First-principles data

r²SCAN+rVV10 run on rhombohedral MoVF6 [R-3] finished: largest atomic spin magnetic moment = 1.938 μB
HSE06 run on alpha-niobium hemicarbide [Pnma], (0 1 0) face, 7.7 Å thick film finished: N(E) within ~0.2 eV of EF = 0.449 states/eV per atom
PBEsol run on cubic CrSc2H6 [Fm-3m] finished: c44 = 63.06 GPa, polycrystalline Poisson's ratio ν (Hill average) = 0.210, longitudinal wave speed cL in a polycrystal = 7.796 km/s, transverse wave speed cT in a polycrystalline solid = 4.721 km/s, Debye temperature from elastic wave velocities = 791.2 K
HSE06 run on Sc2Te3 [R-3c], (10-11) surface, 8.9 Å film finished: IP = 5.79 eV
PBEsol run on Ba2SeS3 [P1] finished: ρ_calc = 4.261 g/cm3, mean nearest-neighbour distance = 2.505 Å, cell parameter a = 4.746 Å, b-axis lattice constant = 5.148 Å, length of lattice vector c = 8.332 Å, average distance from S to the nearest atom = 2.170 Å
HISS run on Pb6SeTe5 [Pmmm] finished: calculated widest gap in the density of states around EF = 1.001 eV, calculated E_gap (HOMO-LUMO) = 1.001 eV
r²SCAN+D4 run on monoclinic K2P2O5F2 [C2/c], sodium dopant on a potassium site, site fraction 1/8 (remark: doubtful: the cell isn't fully relaxed) finished: substitutional energy = 0.39 eV
r²SCAN+SOC run on rhombohedral YLaAsSb [R3m], (11-20) face, 8.6 Å thick film (remark: doubtful: it includes the strain energy of another functional's geometry) finished: surface energy σ = 1.11 J m-2
TM run on orthorhombic NiCo3Yb2Si4 [C222] (remark: doubtful: it includes the strain energy of another functional's geometry) finished: enthalpy of formation = -0.76 eV per atom
r2SCAN run on Na2CaP2O7 [P-1], neutral P vacancy (site 1 of 2), 48-atom cell finished: net magnetic moment of the simulation cell (spin only) = 5 μB, largest atomic spin magnetic moment = 1.340 μB
HSE06 run on layered lithium trititanate, indium dopant on a titanium site (site 3 of 3), site fraction 1/12 (remark: doubtful: it includes the strain energy of another functional's geometry) finished: substitutional energy = 7.57 eV
rSCAN run on hexagonal Sn3Cu2Au [P6_3/mmc], neutral gold vacancy, relative to the pure elements, supercell of 36 atoms (remark: doubtful: it includes the strain energy of another functional's geometry) finished: E_form = 0.90 eV
PBEsol run on hexagonal ZrHfCTe [P6_3mc], neutral hydrogen at an interstitial site, relative to the pure elements, supercell of 32 atoms finished: E_form = 0.71 eV
HSE03 run on tetragonal Ni2NbHfSi4 [P4mm] (remark: doubtful) finished: largest atomic spin magnetic moment = 0.587 μB
PBEsol run on orthorhombic BiIn5Mg2 [Pbam] finished: lowest Γ-point phonon frequency excluding acoustic modes (imaginary reported as negative) = 19.48 cm-1
LDA run on rhombohedral HgNaF3 [R3c], (11-20) face, 5.9 Å thick film finished: electron affinity χ = 5.21 eV
r2SCAN run on Y3Ag2PdSi2Ge [Amm2] finished: avg. distance from Pd to its 12 NNs = 3.014 Å
v2-sregTM run on orthorhombic AlInBSb3 [Imm2], (0 1 0) face, 6.2 Å thick film finished: N(E) within ~0.2 eV of EF = 0.205 states/eV per atom
HSE06 run on triclinic AlAgSiTeSe3 [P1] finished: avg. distance from Se to its 3 NNs = 2.466 Å
PET-OMat-S (machine-learned potential) run on hexagonal Au6La2Ca [P6/mmm] finished: average volume per atom = 24.3 Å^3/atom
r2SCAN run on triclinic NbTaNaKS6 [P1] finished: Debye temperature from elastic wave velocities = 234.1 K
PET-OMat-S (machine-learned potential) run on tetragonal Nb2Ti2CN3 [P4mm], (1 1 0) face, 10.8 Å thick film finished: surface energy σ = 0.95 J m-2
HSE06 run on monoclinic Ge7Si5 [Pm], neutral germanium vacancy (site 1 of 7), Ge-rich limit, 24-atom supercell (remark: doubtful: it includes the strain energy of another functional's geometry) finished: E_form = 3.32 eV
rVV10 run on monoclinic MoWS2Te2 [Pm], atomically thin sheet, 1-layer-thick film finished: electron affinity χ = 3.87 eV
r2SCAN run on monoclinic ZnAg4 [C2/m], (1 1 0) face, 10.2 Å thick film finished: work function φ = 4.06 eV
PBEsol run on tetragonal Ni2CeP2 [I4/mmm], (1 0 0) face, 3.9 Å thick film finished: surface energy σ = 1.74 J m-2
SevenNet-0 (machine-learned potential) run on cubic RhVSb [F-43m], (1 1 0) face, 8.5 Å thick film finished: surface energy σ = 1.10 J m-2
r2SCAN run on tetragonal Mo2MgCaO8 [P422] (remark: doubtful) finished: orientationally averaged effective hole mass (harmonic average) = 1.837 m_e
HSE06 run on trigonal HgRbCsF6 [P3m1], neutral lithium at an interstitial site, 27-atom simulation cell finished: N(E) within ~0.4 eV of EF = 0.560 states/eV per atom
rev-vdW-DF2 run on Au2Sn3 [P63/mmc], (0001) surface, 6.6 Å film (remark: doubtful: it includes the strain energy of another functional's geometry) finished: surface energy σ = 0.64 J m-2
r²SCAN+SOC run on monoclinic Hf2STe3 [C2/m], atomically thin sheet, 2 monolayers finished: work function φ = 4.78 eV
SevenNet-l3i5 (machine-learned potential) run on tetragonal SnPd2La2 [P4/mbm] finished: c44 = 15.56 GPa, polycrystalline Poisson's ratio ν (Hill average) = 0.402, longitudinal wave speed cL in a polycrystal = 3.357 km/s, transverse wave speed cT in a polycrystalline solid = 1.360 km/s, Debye temperature from elastic wave velocities = 156.9 K